Simulation summary

compound, space group, method, result
Rb3EuB2O6, Pnnm, r2SCAN, electron band mass 7.60 m0
AgBa6Si2, Immm, r2SCAN, volume 42.7 Å3/atom
BiHgN, C2/m, r2SCAN+rVV10, principal component of the electric field gradient at the bismuth site 15.9 ×10²¹ V/m²; EFG asymmetry parameter η at the Bi site 0.04; absolute value of the nuclear quadrupole coupling constant of bismuth 162 MHz; highest nuclear quadrupole resonance frequency of bismuth 27.1 MHz; principal component of the electric field gradient at the nitrogen site -11.2 ×10²¹ V/m²; EFG asymmetry parameter η at the N site 0.04
C2H7NaO4S2, Pna21, r2SCAN+rVV10, electron occupation of the 3p subshell per sulfur atom 2.8; occupied S 3p band center relative to the valence band maximum -3.19 eV
Ti6IrHg, Pm-3, r2SCAN, Ti 3d PDOS at EF (states/eV/Ti atom) 0.84; Ir 5d PDOS at EF (states/eV/Ir atom) 0.25; Hg 5d PDOS at EF (states/eV/Hg atom) 0.042
Ir3Sr2Ge, R-3m, r2SCAN, principal component of the electric field gradient at the strontium site -0.36 ×10²¹ V/m²; EFG asymmetry parameter η at the Sr site 0.00; absolute value of the nuclear quadrupole coupling constant of strontium 2.63 MHz; highest nuclear quadrupole resonance frequency of strontium 0.439 MHz; principal component of the electric field gradient at the germanium site -2.77 ×10²¹ V/m²; EFG asymmetry parameter η at the Ge site 0.00
Zn3AuLa2, Fmmm, r2SCAN, "unscreened plasma frequency 3.70 eV; √⟨v_F²⟩ 4.01 ×10⁵ m/s; ρ0 × λ 16.0 ×10⁻¹⁶ Ω m²; ħω_p,min 3.59 eV; largest principal plasma frequency 3.78 eV; ρ0λ along the best axis 15.0 ×10⁻¹⁶ Ω m²"
Y5BS4, I4/m, r2SCAN, hyperbolic bandwidth 0.00 eV; mean imaginary dielectric constant ε₂ due to interband transitions at wavelengths of 800 to 2500 nm 6.8